DFT results

1. gamma-ZrNiH3: r²SCAN formation energy -0.5 eV/atom
2. genthelvite (Zn4Be3Si3O12S): r²SCAN formation energy -2.5 eV/atom
3. ScIn2F7(201) slab in Cm: r²SCAN surface energy 0.3 J/m2
4. ZnNi12O6(OH)10F4 in Cm: r2SCAN+U (remark: the magnetic order is undecided) magnetic moment 0.1 μB/atom